Calculated properties

optB88-vdW//rev-vdW-DF2 run on reaction Rh(MeCp)(chd)* + O* → Rh(chd)* + cyclo[C(CH3)(O)CHCHCHCH]* on Rh(100), chd: 1,3-cyclohexadiene (remark: this method puts whole depositions too far uphill; an adsorbed state has a lower form, perhaps behind a barrier) finished: ΔE of reaction with adsorbates at infinite separation = -2.21 eV
optB88-vdW//rev-vdW-DF2 run on adsorbed C₂H₅ → adsorbed CH₃CH + adsorbed H on θ-CuAl₂(101) with Al/Cu termination (remark: not checked against measurements) finished: ΔE of reaction with adsorbates at infinite separation = 0.59 eV
RPBE//r2SCAN+rVV10 run on Ti(0001) + 3.4 Cl nm⁻² (terrace), etch step *TiCl2 + *Cl → TiCl3(g) (the Ti is an adatom, and takes Cl from the terrace), simulation cell with a 1.19 nm² cross-section parallel to the surface (remark: not checked against measurements; its electronic state is in doubt; r2SCAN+rVV10's magnetism here may be an artefact; the open-shell product is less sure) finished: reaction energy including product desorption = 3.38 eV, desorption energy of the volatile product = 2.87 eV, desorption energy of the gaseous product from its lowest adsorbed form found = 3.17 eV
rev-vdW-DF2 run on the reaction Hf(cyclo[CCHCHCHCH])(NH)Cl* → Hf(NH)Cl* + cyclo[CCHCHCHCH]* on Hf/N-terminated HfN(100) (remark: this method puts whole depositions too far uphill) finished: ΔE of reaction with adsorbates at infinite separation = 1.18 eV
RPBE//rev-vdW-DF2 run on cleavage of SiH₃Cl* into SiH₃* + Cl* on a TaSi₂(101̄2) slab terminated by Si and pre-covered by 3.9 N(CH₃)₂ per nm², 1.53 nm² of surface per periodic cell (remark: not checked against measurements; a pose with a barely broken bond is lower; an adsorbed state may be short-lived; the surface itself rearranges; the layer rearranges into a higher form than its reference, and a lower one may exist) finished: ΔE of reaction with adsorbates at infinite separation = 0.27 eV
r2SCAN+rVV10 run on amorphous TiO2, reaction Ti-O + HCl → Ti-Cl + H-O of one molecule with one Ti-O bond, mean over 3 typical bonds (remark: this method missed its lab check on reaction energies; a learned potential made the glass; the search is unsure in glasses with a metal; many such bonds gave no path; at some sites the attacked bond doesn't fully break) finished: reaction energy ΔE referenced to the isolated molecule and the bare glass, negative if favorable = 1.13 eV
rev-vdW-DF2 run on elementary step CHCHCHCHCH* → CHCHCHCHC* + H* at the Al/Ru-terminated (110) surface of RuAl (remark: not checked against measurements) finished: ΔE of reaction with adsorbates at infinite separation = -0.55 eV
HSE06-D3(BJ)//r2SCAN+rVV10 run on amorphous Si3N4 with 4.3 NH2 and 4.3 NH per nm², etch step (*N)3Si(NH2) + HCl(g) → (*N)3SiCl + NH3(g) (HCl replacing NH2), at the Si that starts bonded to N at 1.73, N at 1.73, N at 1.79 and N at 1.79 Å, whose 1.73 Å bond breaks, 1.16 nm² cell (remark: not checked against measurements; its edge-sharing tetrahedra may be unusually reactive; one patch of a glass that a learned potential made; one site of one small amorphous model; the surface is metastable, as it has a lower form) finished: reaction energy from separated reactants to separated products = -0.51 eV, relative energy of the adsorbed product state (separated reactants = 0) = -1.04 eV, desorption energy E_des of the volatile product = 0.52 eV
optB88-vdW//rev-vdW-DF2 run on reaction Ti(CH3CH(CH3)O)4* + H* → Ti(CH3CH(CH3)O)3* + CH3CH(CH3)OH* on Si/Ti-terminated C54-TiSi2(131) (axes a < b < c) (remark: this method puts whole depositions too far uphill) finished: ΔE of reaction with adsorbates at infinite separation = -0.58 eV
RPBE//rev-vdW-DF2 run on the reaction SiH3Cl* → SiH3* + Cl* on Ni/Si-terminated NiSi(111) precovered with 2.6 PF3 per nm², 1.16 nm² cell (remark: not checked against measurements; an adsorbed state may be short-lived) finished: ΔE of reaction with adsorbates at infinite separation = -1.28 eV
optB88-vdW//rev-vdW-DF2 run on decomposition of N₂O* to N₂* + O* over Ir(111) in the presence of coadsorbed cyclopentadienyl (Cp) at 1.9 nm⁻², 1.61 nm² of surface per periodic cell (remark: not checked against measurements; the layer rearranges into a lower form than its reference; the layer has a lower arrangement that the search missed) finished: ΔE of reaction with adsorbates at infinite separation = -2.05 eV
HSE06-D3(BJ)//r2SCAN+rVV10 run on mono-F-terminated Si(110), one F per top-layer Si, etch step F(g) → F (on its neighbour Si), with the surface's Si-Si parted (the first reaction of F• near the Si-Si chain bond of (*Si)(*SiF)2SiF), simulation cell with a 1.25 nm² cross-section parallel to the surface (remark: not checked against measurements) finished: reaction energy referenced to the separated reactants = -3.32 eV
RPBE//r2SCAN+rVV10 run on Ge(001) 2×1 surface without co-adsorbates, reaction CH2* → CH* + H* (decomposition of an adsorbed fragment; the group's H moves to a surface Ge atom that is two bonds from its site) bridging the two atoms of one dimer (Ge and Ge), cell cross-section 2.56 nm² parallel to the surface (remark: not checked against measurements; the initial surface has a lower form; the surface rearranged as it relaxed) finished: reaction energy into the product at the optimal site identified = 0.78 eV
r2SCAN+rVV10 run on clean bixbyite In₂O₃(111) surface, etch step *OH + *OH → *O + H2O(g) (H2O forming from OH and a neighbouring OH; once the site has reacted with 2 HF), computational cell spanning 1.78 nm² in the surface plane (remark: not checked against measurements; other bonds change too; the initial surface may have a lower form) finished: reaction energy (to the separated products, at the best site found) = 1.90 eV
RPBE//rev-vdW-DF2 run on reaction CNH2* → NH2* + C* on Al/Cu-terminated η2-CuAl(001) (axes b < c < a) (remark: not checked against measurements) finished: ΔE of reaction with adsorbates at infinite separation = -0.98 eV
RPBE//r2SCAN+rVV10 run on α-quartz SiO2(0001) with 9.7 geminal silanols per nm², etch step (*O)2SiCl2 + HCl(g) + H2O(g) → (*O)SiCl3 + *OH + H2O(g) (HCl breaking the Si-O back bond, with H2O as the proton's relay), 1.44 nm² cell (remark: not checked against measurements) finished: reaction energy from separated reactants to separated products = 0.59 eV, relative energy of the adsorbed product state (separated reactants = 0) = 0.64 eV, desorption energy E_des of the volatile product = -0.04 eV
rev-vdW-DF2 run on reaction Ni(tmeda)Cl* + AlH(CH3)2Cl* → Ni(tmeda)(CH3)Cl* + AlH(CH3)Cl* on Al-terminated Ni2Al3(10-11), tmeda: tetramethylethylenediamine (remark: this method puts whole depositions too far uphill; a bond is so stretched that an adsorbate may be little more than its pieces) finished: ΔE of reaction with adsorbates at infinite separation = 0.27 eV
r2SCAN+rVV10//rev-vdW-DF2 run on splitting of SiCl₃CH₃* into CH₃* + SiCl₃* on the mixed cobalt/silicon-terminated CoSi₂(110) surface (remark: not checked against measurements) finished: ΔE of reaction with adsorbates at infinite separation = -0.53 eV
r2SCAN+rVV10 run on LiF(100), ligand transfer F* + HCOOH → HCOO* + HF, which hands HCOO to a top Li atom (originally bonded to 5 F), 1.18 nm² cell (remark: not checked against measurements; the ligand ends on another atom) finished: reaction energy from the separated reactants to the separated products = 0.59 eV
HSE06-D3(BJ)//r2SCAN+rVV10 run on hydroxylated monoclinic HfO2(-111), with 2.3 terminal OH, 2.3 bridging OH and 2.3 H2O per nm², reaction O-H* + MgCp2 → O-Mg(C5H5)* + CpH (first ligand exchange), 1.31 nm² cell (remark: not checked against measurements) finished: reaction energy from separated reactants to separated products = -1.57 eV, energy change from separated reactants to products still adsorbed on the surface = -1.84 eV, desorption energy of the gas-phase product = 0.28 eV
r2SCAN+rVV10 run on amorphous MgAl₂O₄ network, reaction Mg-O + HF → Mg-F + H-O of one molecule with one Mg-O bond, at one typical 2.2 Å bond of the attacked MgO5 unit, leaving-group O attached to 2 Al and 2 Mg, its other bonds at 90°, 95° and 106° to this one (remark: this method missed its lab check on reaction energies; a learned potential made the glass; other bonds change too; the search is unsure in glasses with a metal; the molecule falls apart with no barrier) finished: reaction energy ΔE referenced to the isolated molecule and the bare glass, negative if favorable = -0.90 eV
rev-vdW-DF2//r2SCAN+rVV10 run on otherwise clean GaAs(001)-β2(2×4), reaction C(CH3)3* → H* + CH2C(CH3)2(g) (β-hydride elimination; the group's β H atom goes to the As atom that bore the alkyl) at the two atoms of one dimer (As-C(CH3)3 and bare As), the dimer is a top one, 2.55 nm² cell (remark: not checked against measurements; other bonds change too; the surface rearranged as it relaxed) finished: ΔE_rxn (separated products) = 1.44 eV, reaction energy, final state = products on the surface before desorption = 1.17 eV, desorption energy of the gas-phase product = 0.27 eV
r2SCAN+rVV10 run on amorphous GeSe, reaction Ge-Ge + H2 → Ge-H + H-Ge of one molecule with one Ge-Ge bond, at one 2.65 Å bond picked for a low transition state, with the attacked Ge bonded to 2 Se and 2 Ge, and the leaving Ge to 2 Se and 2 Ge at angles of 92°, 114° and 116° to the bond (remark: this method missed its lab check on reaction energies; a learned potential made the glass) finished: reaction energy ΔE referenced to the isolated molecule and the bare glass, negative if favorable = 0.78 eV
r2SCAN+rVV10 run on amorphous GeS2, reaction S-S + HBr → S-Br + H-S of one molecule with one S-S bond, at one 2.06 Å bond picked for a low transition state, with the attacked S bonded to 1 S and 1 Ge, and the leaving S to 2 S at an angle of 107° to the bond (remark: this method missed its lab check on reaction energies; a learned potential made the glass) finished: reaction energy ΔE referenced to the isolated molecule and the bare glass, negative if favorable = 0.71 eV